h-BN-like ZnO with 25% Be substitution on the cation sublattice, layers constrained to be planar, clamped to the wurtzite phase's (0001) plane at 0% biaxial strain, one quasi-random Zn36Be12O48 cell
functional: HSE06 on r2SCAN+rVV10 geometries
remark: not checked against measurements
highest filled level relative to the wurtzite film's (aligned at the anions): 0.10 eV
lowest empty level relative to the wurtzite film's (aligned at the anions): 0.19 eV